{"compound": "*CH3C(CH)CH2 → *CH2C(CH)CH2 + *H on the Al/Rh-terminated RhAl(110) facet", "method": "rev-vdW-DF2", "remark": "not checked against measurements", "reaction energy (each species adsorbed separately) [eV]": 0.34}